Calculated properties

| formula | theory | remark | zero-point correction to the barrier to pass through the sheet from where it lands [eV] |
|---|---|---|---|
| single silicon atom on a suspended graphene membrane with one carbon atom missing | r2SCAN+rVV10 | only between two bound sites, not for getting free | 0.00 |
| one P atom on free-standing pristine monolayer h-BN | r2SCAN+rVV10 | bonds of the sheet break open; the guest pulls one of the sheet's atoms from its place; the atom probably desorbs more easily than it passes; assumes that the spin changes freely | 0.07 |
| one H atom on free-standing monolayer h-BN with a four-atom hole (one N and its three neighbours) whose 6 rim atoms are replaced by O | r2SCAN+rVV10 | - | 0.04 |